CdPbSTe (space group R3m, #160) was studied in DFT (PBEsol), where its hole eff. mass (directional harmonic avg.) equals 0.322 mₑ.